Sn4Sb2TeSe (Fmm2), neutral Te-on-Sn antisite (next to 2 Sb, 2 Se and 2 Te), 32-atom cell by r²SCAN -> near-Fermi-level density of states (DOS, window half-width ≈ 0.4 eV) 0.398 states/eV per atom
Ba₂HfLaO₆ (C2/m), Hfᵢ⁰ center, 30 atoms per supercell by r²SCAN (remark: doubtful: the average over energy may be far from the value at the Fermi level itself, and can even change the other way) -> near-Fermi-level density of states (DOS, window half-width ≈ 0.4 eV) 0.089 states/eV per atom
PtSrZn (P4/nmm), Sr(Zn)⁰ center, 24 atoms per supercell by HSE06 -> near-Fermi-level density of states (DOS, window half-width ≈ 0.4 eV) 0.306 states/eV per atom
WZn₆ (Fm-3m), Zn(W)⁰ center, 28 atoms per supercell by r²SCAN+D3(BJ)-ATM (remark: doubtful) -> near-Fermi-level density of states (DOS, window half-width ≈ 0.4 eV) 0.370 states/eV per atom
Cu₄In₂MnTi (P4/mmm), Co(Mn) center, 1 out of 4 by MS0 -> near-Fermi-level density of states (DOS, window half-width ≈ 0.4 eV) 0.387 states/eV per atom, spin polarisation of the electronic states near the Fermi level 10.78 %, total spin magnetic moment of the cell 16.91 μB, largest local magnetic moment (spin contribution) 4.013 μB
LaMg₂Pd (Cmcm), Pb(Mg) center, 1 out of 12 by PBEsol+SOC -> near-Fermi-level density of states (DOS, window half-width ≈ 0.4 eV) 0.562 states/eV per atom
Mn₂Nb Laves phase, V(Nb)⁰ center, 36 atoms per supercell by LDA -> near-Fermi-level density of states (DOS, window half-width ≈ 0.4 eV) 1.391 states/eV per atom
Co₃RuTa₂ (P6₃/mmc), V(Co)⁰ center, 36 atoms per supercell by r²SCAN -> near-Fermi-level density of states (DOS, window half-width ≈ 0.4 eV) 1.086 states/eV per atom, spin polarisation of the electronic states near the Fermi level -11.92 %, total spin magnetic moment of the cell 24.52 μB, largest local magnetic moment (spin contribution) 1.711 μB
Hf₃InZr₃ (P6₃/m), Hf(In)⁰ center, 28 atoms per supercell by PBEsol -> near-Fermi-level density of states (DOS, window half-width ≈ 0.4 eV) 1.028 states/eV per atom
MoRh7 (Fm-3m), neutral C interstitial, 32-atom cell by r²SCAN -> near-Fermi-level density of states (DOS, window half-width ≈ 0.4 eV) 1.098 states/eV per atom
Ag₂AlInPd₂Zr₂ (P-4m2) by WC -> near-Fermi-level density of states (DOS, window half-width ≈ 0.4 eV) 0.428 states/eV per atom
AuIn₃Sr₂ (Cm), V(Au)⁰ center, 24 atoms per supercell by PBEsol -> near-Fermi-level density of states (DOS, window half-width ≈ 0.4 eV) 0.487 states/eV per atom
Hf₂Sb₃Sn (P-4m2) by PBEsol -> near-Fermi-level density of states (DOS, window half-width ≈ 0.4 eV) 0.345 states/eV per atom
AuIn₄IrSr₂ (Amm2), Au(Ir)⁰ center, 32 atoms per supercell by vdW-DF-cx -> near-Fermi-level density of states (DOS, window half-width ≈ 0.4 eV) 0.460 states/eV per atom
FePd₆Y (P4/mmm), La(Y) center, 1 out of 4 by optB88-vdW -> near-Fermi-level density of states (DOS, window half-width ≈ 0.4 eV) 0.721 states/eV per atom, spin polarisation of the electronic states near the Fermi level -19.34 %, total spin magnetic moment of the cell 16.5 μB, largest local magnetic moment (spin contribution) 3.291 μB
Ti5ZnGa2 (C2/m), Al substituting for Zn, 1 in 4 by PBEsol -> near-Fermi-level density of states (DOS, window half-width ≈ 0.4 eV) 0.952 states/eV per atom
C₈Hf₇Ti (P4/mmm), V(Hf)⁰ center (site 4 of 4), 32 atoms per supercell by HSE06 -> near-Fermi-level density of states (DOS, window half-width ≈ 0.4 eV) 0.175 states/eV per atom
Pt₆ScZn (P4/mmm) by BEEF-vdW -> near-Fermi-level density of states (DOS, window half-width ≈ 0.4 eV) 0.753 states/eV per atom
AsFr₂Pd (Amm2) by PBEsol -> near-Fermi-level density of states (DOS, window half-width ≈ 0.4 eV) 0.587 states/eV per atom
V3MnGa2C2 (P3m1), Ti substituting for Mn, 1 in 4 by r²SCAN -> near-Fermi-level density of states (DOS, window half-width ≈ 0.4 eV) 0.529 states/eV per atom, spin polarisation of the electronic states near the Fermi level 1.43 %, largest local magnetic moment (spin contribution) 2.690 μB
AgInZn (P3m1) by BEEF-vdW -> near-Fermi-level density of states (DOS, window half-width ≈ 0.4 eV) 0.362 states/eV per atom
CoPdTi₄ (P4/mmm), V(Ti)⁰ center (14-fold site), 24 atoms per supercell by r²SCAN+rVV10 -> near-Fermi-level density of states (DOS, window half-width ≈ 0.4 eV) 0.752 states/eV per atom, spin polarisation of the electronic states near the Fermi level 10.82 %, total spin magnetic moment of the cell 5.186 μB, largest local magnetic moment (spin contribution) 1.312 μB
Ge₂Ru₂Yb (I4/mmm) by AM05 -> near-Fermi-level density of states (DOS, window half-width ≈ 0.4 eV) 0.517 states/eV per atom
Hf2ZrSeTe5 (P3m1), Bi substituting for Hf (next to 6 Te), 1 in 8 by HISS -> near-Fermi-level density of states (DOS, window half-width ≈ 0.4 eV) 0.163 states/eV per atom
Fe3IrSi4 (R3), neutral Fe-on-Ir antisite, 32-atom cell by PBEsol -> near-Fermi-level density of states (DOS, window half-width ≈ 0.4 eV) 0.781 states/eV per atom, spin polarisation of the electronic states near the Fermi level 4.67 %, total spin magnetic moment of the cell 3.276 μB, largest local magnetic moment (spin contribution) 0.311 μB
CaNi₂O₆Ru (R3), Os(Ru) center, 1 out of 4 by PBEsol (remark: doubtful) -> near-Fermi-level density of states (DOS, window half-width ≈ 0.4 eV) 0.574 states/eV per atom, spin polarisation of the electronic states near the Fermi level 11.91 %, total spin magnetic moment of the cell 8.024 μB, largest local magnetic moment (spin contribution) 1.180 μB
Cu₂PdSc₂ (P4/mbm) by PBEsol -> near-Fermi-level density of states (DOS, window half-width ≈ 0.4 eV) 0.771 states/eV per atom
BaGaZn (P6₃/mmc), Sr(Ba) center, 1 out of 8 by r²SCAN+D4 -> near-Fermi-level density of states (DOS, window half-width ≈ 0.4 eV) 0.775 states/eV per atom
HfN₆Ti₄Zr (P3m1) by r²SCAN+SOC -> near-Fermi-level density of states (DOS, window half-width ≈ 0.4 eV) 0.393 states/eV per atom
As₂FeZr (P4/nmm), Asᵢ⁰ center, 32 atoms per supercell by BEEF-vdW -> near-Fermi-level density of states (DOS, window half-width ≈ 0.4 eV) 0.582 states/eV per atom
CoMgSc₂ (P4/mmm), Hf(Sc) center, 1 out of 16 by r²SCAN (remark: doubtful: the average over energy may be far from the value at the Fermi level itself, and can even change the other way) -> near-Fermi-level density of states (DOS, window half-width ≈ 0.4 eV) 0.462 states/eV per atom, spin polarisation of the electronic states near the Fermi level 32.40 %
Hf₃InRu₄ (C2/m) by TASK -> near-Fermi-level density of states (DOS, window half-width ≈ 0.4 eV) 0.429 states/eV per atom